Simulation summary

Calculations on the Sr_Li defect in ferroelectric LiNbO3 [R3c] (with the pure elements as reservoirs) with rev-vdW-DF2 with HSE06 band edges (remark: not checked against measurements) yield a formation energy (EF = Eg/2) of -1.58 eV and a ground-state defect charge for EF − EV = Eg/2 of 1 e. Calculations on the Al_i defect in cubic La2O3 (with the pure elements as reservoirs) with r2SCAN with HSE06 band edges (remark: a lower state may be missing; not checked against measurements) yield a formation energy (EF = Eg/2) of -2.33 eV and a ground-state defect charge for EF − EV = Eg/2 of 3 e. Calculations on the Mn_i defect in MgSe2Zn [P-4m2] (an ordered alloy, with the pure elements as reservoirs) with HSE (remark: a lower state may be missing; a hybrid suits this metal reservoir poorly; not checked against measurements) yield a formation energy (EF = Eg/2) of 0.16 eV, a ground-state defect charge for EF − EV = Eg/2 of 2 e, a defect formation energy ΔHD,q (q = +2, EF = EV) of -2.78 eV and a defect formation energy ΔHD,q (q = +1, EF = EV) of -0.63 eV. Calculations on the Ni_i defect in rhombohedral Sb2Te3 (with the pure elements as reservoirs) with rev-vdW-DF2 with HSE06 band edges (remark: an unsure finite-size correction; a lower state may be missing; not checked against measurements) yield a formation energy (EF = Eg/2) of 0.60 eV and a ground-state defect charge for EF − EV = Eg/2 of 0.00 e. Calculations on the Pd_i defect in stibnite S3Sb2 (with the pure elements as reservoirs) with r2SCAN+rVV10 with HSE06 band edges (remark: a lower state may be missing; not checked against measurements) yield a formation energy (EF = Eg/2) of 0.40 eV and a ground-state defect charge for EF − EV = Eg/2 of 0.00 e. With HSE, we obtain for interstitial Ni in GaAlSb2 [P-4m2] (an ordered alloy, with the pure elements as reservoirs) (remark: a lower state may be missing; a hybrid suits this metal reservoir poorly; not checked against measurements) a formation energy (EF = Eg/2) of 1.01 eV, a ground-state defect charge for EF − EV = Eg/2 of 0.00 e, a defect formation energy ΔHD,q (q = +1, EF = EV) of 0.72 eV and a defect formation energy ΔHD,q (q = 0, EF = EV) of 1.01 eV. With r2SCAN+rVV10 with HSE06 band edges, we obtain for interstitial Na in Ge4Se3S [P-1] (an ordered alloy, with the pure elements as reservoirs) (remark: a lower state may be missing; not checked against measurements) a formation energy (EF = Eg/2) of 0.14 eV and a ground-state defect charge for EF − EV = Eg/2 of 1 e. With HSE, we obtain for a vanadium substitutional on Mg in Al2MgO4 spinel (with the pure elements as reservoirs) (remark: a hybrid suits this metal reservoir poorly; not checked against measurements) a formation energy (EF = Eg/2) of 0.66 eV, a ground-state defect charge for EF − EV = Eg/2 of 1 e, a defect formation energy ΔHD,q (q = +3, EF = EV) of -6.49 eV, a defect formation energy ΔHD,q (q = +2, EF = EV) of -5.06 eV, a defect formation energy ΔHD,q (q = +1, EF = EV) of -2.93 eV and a defect formation energy ΔHD,q (q = 0, EF = EV) of 2.15 eV. Calculations on the Gd_Cd defect in wurtzite CdS (with the pure elements as reservoirs) with rev-vdW-DF2 with HSE06 band edges (remark: the guest's 4f shell is frozen; not checked against measurements) yield a formation energy (EF = Eg/2) of -2.99 eV and a ground-state defect charge for EF − EV = Eg/2 of 1 e. Calculations on the Rh_Ga defect in α-Ga2O3 [R-3c] (with the pure elements as reservoirs) with r2SCAN with HSE06 band edges (remark: not checked against measurements) yield a formation energy (EF = Eg/2) of 3.20 eV and a ground-state defect charge for EF − EV = Eg/2 of 0.00 e. Calculations on the Mn_Al defect in Al8As7Sb [F-43m] (an ordered alloy, on the 16e site with 3 As + 1 Sb neighbours at a mean 2.49 Å, with the pure elements as reservoirs) with HSE (remark: a hybrid suits this metal reservoir poorly; not checked against measurements) yield a formation energy (EF = Eg/2) of 0.47 eV, a ground-state defect charge for EF − EV = Eg/2 of -1 e, a defect formation energy ΔHD,q (q = 0, EF = EV) of 0.69 eV and a defect formation energy ΔHD,q (q = -1, EF = EV) of 1.30 eV. Calculations on the Ir_Al defect in Al4AsSb3 [P-43m] (an ordered alloy, with the pure elements as reservoirs) with rev-vdW-DF2 with HSE06 band edges (remark: a lower state may be missing; not checked against measurements) yield a formation energy (EF = Eg/2) of 2.26 eV and a ground-state defect charge for EF − EV = Eg/2 of 0.00 e.